At the DFT (PBEsol) level, the Ir<sub>Pb</sub> defect in B1 PbS (1 of 16 replaced) (remark: doubtful: the moment doesn't fit the electron count, so bands are partly filled on this k-mesh) shows a calculated gap between filled and empty levels of 0.000 eV.
At the DFT (PBEsol) level, LaRh2Si2 (Fmmm) shows a calculated band gap of 0.00 eV.
According to DFT (PBEsol), Fe substituting for Rh (site 4 of 5) in Ru7Rh5 (P3m1) (6.67% Fe) has a density of states within about 0.4 eV of the Fermi level of 1.003 states/eV per atom, a spin polarisation near the Fermi level of 2.22 %, a net spin moment of the cell of 1.615 μB and a largest spin moment on one atom of 2.335 μB.
At the MACE-MPA-0 (machine-learned potential) level, a (110)-oriented Ta<sub>2</sub>Nb<sub>5</sub> surface (I4/mmm) (11.6 Å thick layer) shows a surface energy of 2.10 J/m2.
According to DFT (r2SCAN), ZrTi3N4 (I4/mmm) has a lattice constant a of 4.349 Å, a lattice constant c of 8.644 Å, a density of 5.908 g/cm³, a mean distance to the nearest neighbour of 2.142 Å and a shortest distance between two atoms of 2.106 Å.
According to DFT (PBEsol), the Sb<sub>Pd</sub><sup>0</sup> defect (next to 3 Mg, 7 Pd and 2 Sb) in MgPd<sub>4</sub>Sb (C2/m) (36-atom supercell, elemental reference states) has a formation energy of 0.39 eV.
At the DFT (PBEsol) level, a (11-20)-oriented YHf<sub>2</sub>N<sub>3</sub> surface (P-3m1) (9.7 Å thick layer) shows a density of states within about 0.2 eV of the Fermi level of 0.454 states/eV per atom.
According to DFT (PBEsol), a neutral Pb vacancy (5-fold site) in Pb2ZrTiO6 (Cm) (40-atom cell, from the pure elements) has a formation energy of 4.22 eV.
According to DFT (r2SCAN), a (010)-oriented CoNiGe<sub>2</sub> surface (Pmn2<sub>1</sub>) (5.3 Å thick layer) has a calculated band gap of 0.00 eV.
At the MACE-MPA-0 (machine-learned potential) level, KBiSe<sub>2</sub> (R3m) shows an elastic constant C44 of 13.99 GPa, a Poisson's ratio (Hill average) of 0.284, a longitudinal speed of sound in a polycrystal of 3.127 km/s, a transverse speed of sound in a polycrystal of 1.717 km/s and an elastic Debye temperature of 180.2 K.
At the DFT (PBEsol) level, the K<sub>Ba</sub> defect in BaMnCO<sub>3</sub>F<sub>2</sub> (P6<sub>3</sub>/m) (1 of 6 replaced) shows a net spin moment of the cell of 29 μB and a largest spin moment on one atom of 3.999 μB.
At the HSE06+D3(BJ) level, the Zn<sub>In</sub> defect (site 7 of 8) in In<sub>8</sub>Te<sub>3</sub>Se<sub>3</sub>S<sub>2</sub> (Pm) (1 of 16 replaced) shows a calculated widest gap near the Fermi level of 0.884 eV and a calculated gap between filled and empty levels of 0.000 eV.
According to hybrid DFT (HSE06), ScCoSn<sub>4</sub> (Fmmm) has a density of states within about 0.4 eV of the Fermi level of 0.361 states/eV per atom.
At the mBEEF level, the C<sub>S</sub> defect in V<sub>5</sub>S<sub>4</sub> (I4/m) (1 of 12 replaced) (remark: doubtful: it includes the strain energy of another functional's geometry) shows a substitution energy of 2.06 eV.
At the MACE-MPA-0 (machine-learned potential) level, the W<sub>Ta</sub> defect in TaNb<sub>2</sub>AlB<sub>8</sub> (P6/mmm) (1 of 4 replaced) shows a substitution energy of 1.57 eV.
At the PET-MAD-S 1.6 (machine-learned potential) level, NaLiZnSe2(110) surface (No. 12) (t_film = 15.2 Å) shows a surface energy of 0.52 J/m2.